According to ωB97M-V//ωB97X-D3(BJ), the gas-phase dissociative electron attachment e⁻ + AcOMe → CH3CO⁻ + OCH3 (parent molecule: methyl acetate) (remark: not checked against measurements) has a thermochemical reaction threshold ΔE(0 K) of 3.82 eV.
At the HSE06 on r²SCAN geometries level, an In atom (neighbours O at 2.08, 2.11, 2.14, 2.15 and 2.23 Å; nearest metal Zn at 3.06 Å; 4.76 Å from the defect) at an O vacancy (charge +1; the missing O was bonded to 2 In, 1 Ga and 1 Zn; nearest metals Ga at 1.9 Å, In at 2.1 Å, Zn at 2.5 Å, In at 2.7 Å and Ga at 3.0 Å) in amorphous In-Ga-Zn oxide (In:Ga:Zn = 1:1:2) (remark: not checked against measurements; a learned potential made the glass; this method's Ga and In couplings were 30 to 70% too small in two measured radicals; the isotropic part lacks core polarization; this form is never the stable one in HSE06) shows an isotropic hyperfine interaction with the indium-115 nucleus of 141 MHz, a smallest-magnitude principal value of the ¹¹⁵In hyperfine tensor of 136 MHz, a ¹¹⁵In A-tensor principal value (middle by absolute value) of 136 MHz and a strongest principal hyperfine coupling to the indium-115 nucleus of 150 MHz.